{"compound": "WMnFeZn", "space_group": "F-43m", "method": "PBEsol+SOC", "theoretical bandgap [eV]": 0.00}
{"compound": "Sn3RuY3Ge2", "space_group": "P-62m", "method": "hybrid DFT (HSE06)", "DOS within ~0.2 eV of EF [states/eV per atom]": 0.413}
{"compound": "Ge6SiC", "space_group": "P3m1", "method": "DFT (r2SCAN)", "DOS within ~0.2 eV of EF [states/eV per atom]": 0.059}
{"compound": "Zr2SnSrO6", "space_group": "R3", "method": "DFT (LDA)", "theoretical bandgap [eV]": 2.90}
{"compound": "TaTiSTe3", "space_group": "P3m1", "method": "r2SCAN+D3(BJ)", "volume per atom [Å³/atom]": 25.1}
{"compound": "AlInPAs", "space_group": "Pmm2", "method": "HSE06@PBE", "theoretical minimum direct band gap [eV]": 1.766}
{"compound": "lithium nitrate", "space_group": "R-3c", "system": "+0.5% uniaxial deformation along [1-100]", "method": "DFT-PBEsol", "E_strained − E_unstrained [meV per atom]": -0.002, "tension-positive uniaxial stress [GPa]": 0.457}
{"compound": "RhTa5", "space_group": "C2/m", "method": "DFT-PBEsol", "ΔEf [eV per atom]": -0.22}
{"compound": "ZnLuAlSe4", "space_group": "I-4", "system": "at 2 GPa", "method": "HSEsol", "theoretical bandgap [eV]": 2.67}
{"compound": "In5Cu2Ag", "space_group": "Cm", "system": "-0.8% equibiaxial strain in (001)", "method": "HSE12", "remark": "doubtful: the k-mesh, or the interpolation on it, may be too coarse", "DOS within ~0.2 eV of EF [states/eV per atom]": 0.270}
{"compound": "TiPbAs2O8", "space_group": "C2/m", "method": "TASK", "strong optical absorption onset E_onset at 10 μm⁻¹ [eV]": 4.044, "reflectance R at λ = 589 nm [%]": 10.41, "index of refraction n for 589 nm light": 1.953, "optical extinction coefficient at a wavelength of 589 nm": 0.000, "index of refraction n for 193 nm light": 2.060, "optical extinction coefficient at a wavelength of 193 nm": 0.519}
{"compound": "GaAuOS", "space_group": "P21/c", "method": "WC", "remark": "doubtful: it includes the strain energy of another functional's geometry", "ΔEf [eV per atom]": -0.84}